Simulation summary

low-density amorphous structure of InGaZnO4 at 5.53 grams per cubic centimetre, H atom (neighbours Zn at 1.75 Å (which has 3 O), Zn at 1.82 Å (3 O); nearest O at 2.48 and 2.60 Å) at interstitial H (charge 0; as H on metal; nearest metals Zn at 1.7 Å, Zn at 1.8 Å, Ga at 3.1 Å, Zn at 3.4 Å and Ga at 3.6 Å) | LAK on r2SCAN geometries (remark: a learned potential made the glass; the structure isn't a minimum in HSE06; this form is never the stable one in HSE06) | isotropic hyperfine coupling a_iso(¹H) 547 MHz | A_min(¹H) (hyperfine principal value of smallest magnitude) 545 MHz | second-strongest principal hyperfine coupling to the hydrogen-1 nucleus 546 MHz | A_max(¹H) (hyperfine principal value of largest magnitude) 550 MHz